Task: estimate the r²SCAN result for Cs2PtCl2Br2 (space group Pmm2).
Answer: Hill shear modulus 6.18 GPa, Hill-averaged Young's modulus 15.51 GPa, Poisson's ratio ν_H in the Hill approximation 0.254, longitudinal wave speed c_L in a polycrystal 2.134 km/s, polycrystalline shear wave velocity 1.225 km/s and θ_D^el 118.7 K

Q: What does PET-OMAD-S (machine-learned potential) give for ordered BaSe0.8Te0.2 (space group Immm)?
A: The Hill shear modulus is 19.41 GPa, the Hill-averaged Young's modulus is 49.39 GPa, the Poisson's ratio ν_H in the Hill approximation is 0.272, the longitudinal wave speed c_L in a polycrystal is 3.478 km/s, the polycrystalline shear wave velocity is 1.946 km/s and the θ_D^el is 194.2 K.

Task: estimate the r²SCAN result for Cs4Cu3AgO4 (space group Fmm2).
Answer: Hill shear modulus 9.56 GPa, Hill-averaged Young's modulus 25.60 GPa, enthalpy of mixing ΔH_mix from the I4/mmm end members CsAgO and CsCuO -0.399 meV per atom, Poisson's ratio ν_H in the Hill approximation 0.339, longitudinal wave speed c_L in a polycrystal 2.823 km/s and polycrystalline shear wave velocity 1.393 km/s

Task: estimate the PET-OMat-S (machine-learned potential) result for Sc5SiTe4 (space group I4/m).
Answer: Hill shear modulus 30.34 GPa, Hill-averaged Young's modulus 77.72 GPa, C11 108.0 GPa, C12 33.22 GPa, C13 25.24 GPa and C33 153.0 GPa

Q: What does PET-MAD-S 1.6 (machine-learned potential) give for Ca3Ag6SnSi5 (space group Fmm2)?
A: The Hill shear modulus is 34.56 GPa, the Hill-averaged Young's modulus is 89.82 GPa, the maximum zone-centre vibrational frequency of the computational cell is 440.3 1/cm, the enthalpy of mixing ΔH_mix from the I4/mmm end members CaAg2Si2 and CaAg2Sn2 is 14.99 meV per atom, the Poisson's ratio ν_H in the Hill approximation is 0.299 and the longitudinal wave speed c_L in a polycrystal is 4.604 km/s.

Q: What does PBEsol+D3 give for BaPo (barium polonide) (space group Fm-3m)?
A: The Hill shear modulus is 17.39 GPa, the Hill-averaged Young's modulus is 44.31 GPa, the C11 is 86.40 GPa, the C12 is 5.90 GPa, the C44 is 9.12 GPa and the Poisson's ratio ν_H in the Hill approximation is 0.274.

Q: What does PET-OMAD-S (machine-learned potential) give for ordered CdPtSi0.75Ge0.25 (space group Pm) (remark: doubtful: it relaxed to a cell whose proportions differ from the given one's by over 8%)?
A: The Hill shear modulus is 28.76 GPa, the Hill-averaged Young's modulus is 80.41 GPa, the maximum zone-centre vibrational frequency of the computational cell is 330.9 1/cm, the enthalpy of mixing ΔH_mix from the Pnma end members CdPtSi and CdPtGe is 0.406 meV per atom, the Poisson's ratio ν_H in the Hill approximation is 0.398 and the longitudinal wave speed c_L in a polycrystal is 3.847 km/s.

Task: estimate the vdW-DF-cx result for KNbO3 (potassium niobate) (space group Pm-3m).
Answer: Hill shear modulus 115.9 GPa, Hill-averaged Young's modulus 287.4 GPa, C11 410.1 GPa, C12 71.84 GPa, C44 89.57 GPa and Poisson's ratio ν_H in the Hill approximation 0.240
When it is measured, the C11 is 255 GPa (cubic, high-temperature cubic phase), the C12 is 80 GPa (cubic perovskite) and the C44 is 90 GPa (cubic perovskite).

Q: What does MACE-MPA-0 (machine-learned potential) give for FeCo5Pd2 (space group P3m1)?
A: The Hill shear modulus is 64.34 GPa, the Hill-averaged Young's modulus is 171.6 GPa, the C11 is 281.6 GPa, the C12 is 141.1 GPa, the C13 is 102.2 GPa and the C33 is 291.0 GPa.

Task: estimate the MACE-MPA-0+D3(BJ) (machine-learned potential) result for Mg2Al2Se3Te2 (space group P-3m1).
Answer: Hill shear modulus 18.37 GPa, Hill-averaged Young's modulus 47.27 GPa, C11 84.59 GPa, C12 32.30 GPa, C13 13.02 GPa and C33 57.96 GPa

Q: What does PET-OMAD-S (machine-learned potential) give for YScNb3C4 (space group Cm)?
A: The Hill shear modulus is 110.7 GPa, the Hill-averaged Young's modulus is 273.7 GPa, the maximum zone-centre vibrational frequency of the computational cell is 656.6 1/cm, the enthalpy of mixing ΔH_mix from the C2/m end members Sc2Nb3C4 and Y2Nb3C4 is 8.988 meV per atom, the Poisson's ratio ν_H in the Hill approximation is 0.236 and the longitudinal wave speed c_L in a polycrystal is 7.074 km/s.

Task: estimate the MACE-MPA-0 (machine-learned potential) result for CrZn4 (space group I4/m).
Answer: Hill shear modulus 26.08 GPa, Hill-averaged Young's modulus 70.23 GPa, C11 103.9 GPa, C12 55.05 GPa, C13 68.13 GPa and C33 95.35 GPa